Calculated properties

WPt (P4/mmm), -4.5% uniaxial strain along [110], other dimensions held by DFT-PBE -> nearest-neighbor distance averaged over all atoms 2.677 Å, shortest Pt–X distance (X in the first shell) 2.677 Å, distance from Pt to its farthest first-shell neighbor 2.839 Å
AlBP2 (P-6m2) by PBE+D3(BJ) -> ΔEf 0.49 eV atom⁻¹